Simulation summary

post-perovskite CaSnO$_3$
functional: DFT (r2SCAN)
formation energy per atom: -2.47 eV/atom

pyrochlore Ho$_2$Ge$_2$O$_7$
functional: DFT (r2SCAN)
formation energy per atom: -2.89 eV/atom

SrPd$_3$Ga$_2$ (space group P6/mmm)
functional: DFT (r2SCAN)
formation energy per atom: -0.81 eV/atom

Ti6Pb2O (space group P-3m1)
functional: DFT (r2SCAN)
formation energy per atom: -0.77 eV/atom

Tb$_3$Ir$_3$Ga$_8$ (space group Immm)
functional: DFT (r2SCAN)
formation energy per atom: -0.75 eV/atom

Y$_2$IrGe (space group P2$_1$/m)
functional: DFT (r2SCAN)
formation energy per atom: -0.94 eV/atom

CdGeO$_3$ ilmenite
functional: optB86b-vdW
formation energy per atom: -1.59 eV/atom

PbMg15Ta8N24 (space group P1)
functional: r²SCANh
formation energy per atom: -1.19 eV/atom

FeHf15N8 (space group Imm2)
functional: DFT (r2SCAN)
formation energy per atom: -1.24 eV/atom

Ba$_2$Cu(AsO$_4$)$_2$ (space group C2/m)
functional: hybrid DFT (HSE06)
formation energy per atom: -1.96 eV/atom

DyScPtCu (space group Pmc2$_1$)
functional: DFT (r2SCAN)
formation energy per atom: -0.82 eV/atom

Ta$_2$V$_3$Ru (space group R$\bar{3}$m)
functional: DFT (r2SCAN)
formation energy per atom: -0.32 eV/atom

MgRuO$_4$ (space group P2/c)
functional: r²SCAN+rVV10
formation energy per atom: -1.66 eV/atom

CuZn$_2$AlS$_4$ (space group I$\bar{4}$2m)
functional: DFT (r2SCAN)
formation energy per atom: -0.98 eV/atom

Ag2HgGeS4 (space group Pna21)
functional: DFT (r2SCAN)
formation energy per atom: -0.30 eV/atom

TiV3O9 (space group P21/c)
functional: r²SCAN+U
formation energy per atom: -2.53 eV/atom